Task: estimate the r2SCAN result for an Ag atom occupying a Cu lattice site (AgCu) in SrCu2O3 in Cmmm (substituted fraction x = 1/12).
Answer: energy of substitution 1.4 eV

Task: estimate the MACE-MPA-0 (machine-learned potential) result for a Cu atom occupying a Zn lattice site (CuZn) in ordered Cd0.5Zn0.5O in I-42d (substituted fraction x = 1/8).
Answer: energy of substitution 2.3 eV

Task: estimate the HSE06 result for Bi substituting for Ti in anatase TiO2 in I41/amd (1 in 10).
Answer: energy of substitution 8.6 eV

Task: estimate the r2SCAN+D3(BJ)-ATM result for an Y atom occupying a Ca lattice site (YCa) in ordered Sr0.8Ca0.2O in I4/m (substituted fraction x = 1/4).
Answer: energy of substitution 0.2 eV

Task: estimate the MS2 result for an I atom occupying a Te lattice site (ITe) (next to 6 Pb) in Pb3SnSe2Te2 in R3m (substituted fraction x = 1/8) (remark: doubtful: it includes the strain energy of another functional's geometry).
Answer: energy of substitution 0.3 eV

Task: estimate the PET-OMat-S (machine-learned potential) result for a Br atom occupying a Se lattice site (BrSe) (site 1 of 4) in TaWS2Se2 in Pm (substituted fraction x = 1/8) (remark: doubtful: it includes the strain energy of another functional's geometry).
Answer: energy of substitution 1.0 eV

Q: What does HSE06 give for a Zn atom occupying a Ga lattice site (ZnGa) (site 3 of 5) in In2Ga5P3Sb4 in P1 (substituted fraction x = 1/15)?
A: The energy of substitution is 0.6 eV.

Task: estimate the LDA result for Ga substituting for Al (12-fold site) in CoAl4 in I4/mmm (1 in 36) (remark: doubtful: it includes the strain energy of another functional's geometry).
Answer: energy of substitution 0.1 eV